First-principles data

1. Cu2MgS2SeSiTe (P1): EV93 average electron effective mass 0.25 m₀
2. AuCoS2 (R-3m): TASK average electron effective mass 0.48 m₀
3. AuAlS2 (I-42d): mBEEF average electron effective mass 0.21 m₀
4. Al3In5P8 (Cm): PBEsol average electron effective mass 0.12 m₀
5. CaGa2S3Se (P1): SOGGA average electron effective mass 0.32 m₀
6. Ga6Se5S (Cm): HSE06+D3(BJ) average electron effective mass 0.15 m₀
7. MgBeSe2 (Cm): mBEEF (remark: doubtful) average electron effective mass 0.48 m₀
8. In2CS (P-4m2): r2SCAN average electron effective mass 0.07 m₀